| crystal | space group | case | method | remark | result |
|---|---|---|---|---|---|
| 2H-MoTe2 | - | titanium dopant on a molybdenum site, μ_i = μ_i(pure element) for every species | HSE06 hybrid DFT | a hybrid suits this metal reservoir poorly; not checked against measurements | formation energy with Fermi level in mid gap -0.94 eV; most stable charge with Fermi level in mid gap -1 e; formation energy with Fermi level at valence band top (charge 0) -0.68 eV; formation energy with Fermi level at valence band top (charge -1) -0.33 eV; formation energy with Fermi level at valence band top (charge -2) 0.40 eV |
| gas-phase dissociation Ir(EtCp)(cod)⁻ → Ir(cod) + EtCp⁻ | - | cod: 1,5-cyclooctadiene | ωB97M-V//ωB97X-D3(BJ) | not checked against measurements; the ion is at best metastable | dissociation energy at 0 K 2.66 eV |
| O-for-Bi substitution in a freestanding monolayer of BiOCl | - | - | r²SCAN+rVV10+SOC | the same atoms are lower as another defect; one charge is never the lowest in HSE06 (negative U); such values missed their lab check | transition level above valence band (+2/+1) 0.00 eV; transition level below conduction band (+2/+1) 2.85 eV; transition level relative to the vacuum level (+2/+1) -7.74 eV |
| gas-phase reaction [In(SH)3]2 → 2 In(SH)3 | - | - | a collision-limit estimate on ωB97M-V//PBE0-D3(BJ) | not checked against measurements | log10 of an upper bound on the high-pressure rate constant in s⁻¹ (200 °C) 5.6; log10 of an upper bound on the high-pressure rate constant in s⁻¹ (300 °C) 7.9; log10 of an upper bound on the high-pressure rate constant in s⁻¹ (400 °C) 9.5 |
| InGaZnO4 with an amorphous structure | - | O atom (bonded to 1 In and 3 Zn; 3.11 Å from the defect) at interstitial H (charge -1; as a hydroxyl; nearest metals Zn at 2.5 Å, Ga at 2.6 Å, Ga at 2.6 Å, Zn at 2.7 Å and In at 3.0 Å) | r2SCAN meta-GGA | such values missed their lab check; a learned potential made the glass; it may ionize in a larger cell; metals trap two of the electrons, and in HSE06 such forms are almost never as stable as charge +1; includes a lasting rearrangement of the glass | quadrupole coupling C_Q of ¹⁷O 1.15 MHz; field-gradient asymmetry η 0.85 |
| SiH3(NEt2) adsorbed on Ru(0001), with a quarter layer of O in hcp hollows (2×2) | - | adsorbed without dissociation, 0.99/nm² | vdW-DF2 | at best metastable, as a reacted form is lower in r2SCAN+rVV10 | shortest bond from adsorbate H to surface Ru 1.87 Å |
| H-decorated N dangling bond at an Si–N–Si site close to the Si3N4-on-Si(001) interface | - | 3.1 Å deep in a-Si3N4, measured from interface 1 | r2SCAN meta-GGA | one site in one model; shallow levels aren't counted; a lower structure may be missing | stable charge across the gap of Si 0.00 e |
| bare Ir(111) surface | - | surface Ir atom (bonded to 9 Ir, and to C of the adsorbate; 0.1 Å above the adsorbate-free surface's top heavy atom; one of 3 alike) beside intact adsorbed Pt(MeCp)Me3, adsorbed at a surface density of 0.98 × 10¹⁴ per cm² | PBEsol ΔSCF on r²SCAN+rVV10 geometries | its lab check passed, but had no case like this | core-level Ir 4f7/2 binding energy (from the Fermi level, calibrated to one measured line) 60.50 eV; core-level Ir 4f7/2 binding-energy shift (relative to the substrate's own line) -0.31 eV |
| orthorhombic NiSi | Pnma | off-center H on Si's site | RPBE | not checked against measurements | formation energy relative to that of H's most stable site (extreme Ni-rich limit, where a native defect costs no energy) 0.00 eV; formation energy relative to that of H's most stable site (extreme Si-rich limit, where a native defect costs no energy) 1.44 eV; formation energy relative to that of H's most stable site (chemical potentials midway between their two extremes) 0.32 eV |
| amorphous porous organosilicate (SiCOH) with a 2:3 molar ratio of methyl groups to silicon (Si27C18O45H54 structural model) | - | reaction Si-CH3 + HF → Si-F + CH4 of one molecule with one Si-CH3 bond, lowest identified by screening such bonds | r²SCAN on r²SCAN+rVV10 geometries | barely checked against measurements; the glass is a bond-switching model; probably about 0.2 eV too low, to judge by coupled cluster on molecules | transition-state energy (relative to the free gas and the empty glass) 1.37 eV |
| W(110): cyclo[CH2CH2CH2CHCH]* → cyclo[CH2CH2CHCHCH]* + H* | - | - | optB88-vdW//rev-vdW-DF2 | the same calculation in rev-vdW-DF2 missed its lab check | activation barrier from the adsorbed reactant 0.46 eV; energy of the transition state relative to the gas-phase reactant -1.33 eV |
| amorphous In-Ga-Zn oxide (In:Ga:Zn = 3:1:2) | - | interstitial H (charge 0; as H on metal; nearest metals Zn at 1.7 Å, Zn at 1.8 Å, Zn at 3.0 Å, In at 3.6 Å and In at 3.7 Å) | LAK on r²SCAN geometries | not checked against measurements; a learned potential made the glass; the structure isn't a minimum in HSE06; this form is never the stable one in HSE06 | standard deviation of the whole ESR pattern from In, Ga and H hyperfine splittings 13.6 mT; standard deviation of the whole ESR pattern from In, Ga and H hyperfine splittings (without the nucleus that adds most) 11.8 mT; participation ratio of the spin (as a share of a cell of about 170 atoms) 0.065 |
| amorphous SiO2 with 4.1 OH per 100 Å² of surface | - | reaction Ru(tmm)(CO)3 → Ru(tmm)(CO)2* + CO (Ru(tmm)(CO)3 = tricarbonyl(trimethylenemethane)ruthenium) at a full inhibitor layer of HCOOH (bound by HCOOH + OH* → CHO2* + H2O; 4.1 per nm²), 1.45 nm² supercell | r²SCAN+rVV10 | not checked against measurements; one patch of a glass that a learned potential made; the separated products may be too high; the slab has a lower form | reaction energy (from the separated reactants to the separated products) 1.42 eV |
| gaseous CoBr(CO)2 | - | name: bromodicarbonylcobalt | binary-encounter-Bethe (BEB) theory on Hartree-Fock orbitals with an ωB97M-V threshold | not checked against measurements; Hartree-Fock's electronic state may differ from DFT's | peak total electron-impact ionization cross section 11.5 Å²; electron energy at the peak of the ionization cross section 84 eV |
| gas-phase reaction AlMe2(OEt) → AlMe(OEt) + Me | - | - | a collision-limit estimate on PBE0-D3(BJ) | not checked against measurements | log10 of an upper bound on the high-pressure rate constant in s⁻¹ (200 °C) -18.6; log10 of an upper bound on the high-pressure rate constant in s⁻¹ (300 °C) -12.2; log10 of an upper bound on the high-pressure rate constant in s⁻¹ (400 °C) -7.7 |
| amorphous In-Ga-Zn-O (In:Ga:Zn = 4:2:3) | - | O atom (bonded to 1 In, 1 Ga and 1 Zn; 2.22 Å from the defect) at interstitial H (charge +1; as a hydroxyl; nearest metals In at 2.6 Å, In at 2.7 Å, Zn at 2.9 Å, In at 3.2 Å and In at 3.3 Å) | HSE06 on r²SCAN geometries | such values missed their lab check; a learned potential made the glass; the sign means little, as η is near 1 | quadrupole coupling C_Q of ¹⁷O 3.81 MHz |
| layered hexagonal (held flat) GaN with B on 4.17% of the cation sites | - | clamped to the wurtzite phase's (0001) plane at +2% biaxial strain, one quasi-random Ga46B2N48 cell | GGA-PBEsol | not checked against measurements | lattice constant a 3.219 Å; lattice constant c 4.963 Å |
| bulk Ga2O3 crystal | C2/m | etch reaction 1/2 Ga2O3(s) + 3 HCl(g) + TMEDA(g) → GaCl3(TMEDA)(g) + 1.5 H2O(g) (TMEDA = tetramethylethylenediamine) | RPBE//r²SCAN+rVV10 | only r2SCAN+rVV10 has a lab check's verdict | overall reaction energy per atom removed -1.80 eV |
| CH3C + O → CH2C + OH reaction with all species adsorbed on Rh(211) | - | - | rev-vdW-DF2 | - | C-H distance in the transition state (breaking bond) 1.45 Å; H-O distance in the transition state (forming bond) 1.19 Å; magnitude of the transition state's imaginary frequency (rigid slab) 1380 cm-1; net Bader charge on the adsorbate in the transition state -0.81 e; zero-point correction to the forward barrier -0.16 eV |
| the reactant complex of the gas-phase abstraction Co(tmeda)Cl2 + SiH3 → Co(tmeda)Cl + SiH3Cl | - | triplet; tmeda: tetramethylethylenediamine | ωB97X-D3(BJ) | spin-contaminated | net spin population on the first reactant's atoms 2.27 |
| the gas-phase dissociative electron attachment e⁻ + BI2 → BI⁻ + I | - | - | ωB97M-V//ωB97X-D3(BJ) | not checked against measurements | thermochemical threshold energy at 0 K 1.44 eV |
| aluminum at a Σ5 coincidence-site-lattice symmetric tilt boundary in fcc Cu, (210) plane and [001] tilt axis | - | substitutional at Cu site, 1.17 solute atoms/nm² | r²SCAN + Landauer transport | this method missed its lab check on pure metals' clean boundaries; may not be converged | specific resistance added to the clean boundary's -0.011 fΩ m²; specific resistance 0.130 fΩ m²; mean electron reflection probability 13.1 %; Landauer conductance per area 1.005 ×10¹⁵ S/m² |
| monoclinic As2Mo | C2/m | crystal structure from r²SCAN, cell edges b, c, a in order of increasing length | HSE06 + Boltzmann transport with a constant relaxation time | the same calculation in r2SCAN missed its lab check on Hall coefficients for a constant mean free path; a component's sign depends on the scattering that is assumed; so anisotropic that a polycrystal's value can lie far from the mean | ordinary weak-field Hall coefficient at 295 K (negative if electron-like) (averaged over directions) -1.25 ×10⁻¹⁰ m³/C |
| wurtzite GaN containing 8.33 at.% boron relative to total cations | - | (0001) film, in-plane biaxial strain +1%, a single quasi-random Ga44B4N48 configuration | r²SCAN+rVV10 | not checked against measurements | lattice constant a 3.156 Å; lattice constant c 5.068 Å |
| interstitial H near the HfO2/Si(001) interface | - | depth 3.7 Å in Si at interface 1 (top (001) Si face against HfO2), bonded to 2 Si in charge state +1 and to 1 Si in charge state -1 | HISS | one site in one model; shallow levels aren't counted; its depth differs with its charge | stable charge with the Fermi level at the VBM of Si 1 e; stable charge with the Fermi level at the CBM of Si -1 e |
| periclase (MgO) | - | bismuth dopant on a magnesium site, q = +1 | r²SCAN + T-matrix | not checked against measurements; the defect's scattering is probably a little low; a weak resonance can come from the cell's size | resonant phonon-scattering frequency 3.2 THz |
| O vacancy occupied by a single H atom in amorphous In-Ga-Zn-O (In:Ga:Zn = 1:4:1) | - | average for 6 sites, each surrounded by 1 In and 2 Ga, Fermi energy at the conduction band edge, chemical potentials set by ½O2 and ½H2 | HSE06 hybrid DFT | a learned potential made the glass; not checked against measurements; some of its traps are shallow in r2SCAN, and may ionise in a larger cell | formation energy (charge -1) 4.76 eV |
| isolated neutral P–Cr atom pair | - | lowest-energy state found, zero impact parameter, as a function of c.m. collision energy | scalar-relativistic ωB97M-V | not checked against measurements | distance of closest approach (at 1 eV) 1.661 Å; distance of closest approach (at 3 eV) 1.567 Å; distance of closest approach (at 10 eV) 1.387 Å; distance of closest approach (at 30 eV) 1.162 Å; distance of closest approach (at 100 eV) 0.908 Å; distance of closest approach (at 300 eV) 0.687 Å |
| m-O2Zr | - | carbon dopant on an oxygen site, charge -2, at a 4-fold site of O, C1 symmetry, local vibrational mode: the only one | r2SCAN meta-GGA | its lab check passed, but had no case like this; may lie within the host's longitudinal optical band | harmonic wavenumber 828 cm-1 |
| AlSb | F-43m | La on Al's site, with the pure elements as reservoirs | HSE06 hybrid DFT | a hybrid suits this metal reservoir poorly; not checked against measurements | formation energy with Fermi level in mid gap 0.18 eV; most stable charge with Fermi level in mid gap 0.00 e; formation energy with Fermi level at valence band top (charge 0) 0.18 eV |
| Al(N(CH3)2)(Me-amd)(ads) → Al(N(CH3)2)(ads) + Me-amd(ads) on NiAl(110) (Al/Ni termination) | - | Me-amd: N,N'-dimethylacetamidinate | harmonic transition-state theory on r²SCAN+rVV10//rev-vdW-DF2 | the same calculation in rev-vdW-DF2 missed its lab check on barriers; the saddle has no imaginary mode on a rigid slab; DFT didn't follow the whole path | log10 of the forward rate constant in s⁻¹ (200 °C) 1.1; log10 of the forward rate constant in s⁻¹ (300 °C) 2.9; log10 of the forward rate constant in s⁻¹ (400 °C) 4.2; log10 of the backward rate constant in s⁻¹ (300 °C, per site at unit coverages) 11.0 |
| bulk AlF3 crystal | R-3c | etch reaction AlF3(s) + 2 NMe3(g) → AlF3(NMe3)2(g) | r²SCAN+rVV10 | - | overall reaction energy per atom removed 0.21 eV |